crystal, space group, case, functional, remark, energy of substitution [eV]
InAl2As2Sb, "P3m1, #156", "S_As center (site 3 of 4), 1 of 12 replaced", PET-OMat-S+D3(BJ) (machine-learned potential), -, -0.04
ZnO, "P3m1, #156", "Ga_Zn center (site 6 of 6), 1 of 18 replaced", DFT-PBEsol, -, -0.35
HfGaAl2, I4/mmm, "Zn substituting for Al, 1 in 18", PET-OMAD-S (machine-learned potential), -, 0.39
BaPdSiGe2, I4mm, "As substituting for Ge, 1 in 10", SevenNet-0 (machine-learned potential), -, -0.16
Rb2KAu3Bi2, "R-3m, #166", "Se_Bi center, 1 of 8 replaced", r2SCAN+rVV10, doubtful, -0.48
wurtz-kesterite Ag2ZnSiS4, -, "Sb_S center (site 2 of 4), 1 of 16 replaced", MACE-MPA-0 (machine-learned potential), -, 1.79
Pb3Sn2S3Se2, Cm, "I substituting for Se (next to 6 Pb), 1 in 6", DFT-PBEsol, -, 0.38
TaCo7, "Fm-3m, #225", "Hf_Ta center, 1 of 4 replaced", DFT-PBEsol, -, 0.17